We ran DFT-r2SCAN on S solute at the Σ5(210)[001] STGB in fcc Au (A = 0.76 nm² per solute) (remark: not checked against measurements) and found that its surface segregation energy from a substitutional site in bulk Au, solute left at its as-cleaved site (negative if bound) is -1.67 eV.